Simulation summary

Pb$_2$BiTaO$_6$ in Fm$\bar{3}$m by GGA-PBE → electron band mass 0.33 m₀
WMoS2Se2 in Cm, +1.5% biaxial strain in the (100) plane, other dimensions held by LDA (remark: doubtful) → electron band mass 0.64 m₀
WMoSe$_2$Te$_2$ in P3m1, ε$_{biax}$ = -1% in the (0001) plane by PBE+rVV10L (remark: doubtful: the k-points may have missed a band edge, or a crossing of bands) → electron band mass 0.45 m₀
YInGa$_2$O$_6$ in R3 by GGA-PBEsol → electron band mass 0.26 m₀